DFT results

[hybrid DFT (HSE06)] α-quartz SiO2 (space group P3221), Sn on Si's site next to interstitial O, charge +2, spin 1, about C1 symmetry, nucleus: O with 1 O at 1.22 Å, part of the defect and with the most spin: spin-up minus spin-down p occupation in the atom's PAW sphere = 1.004 electrons